Fe5Ni6Ga in P-3m1 by DFT (r2SCAN) → magnetization M 1.5 Bohr magnetons per atom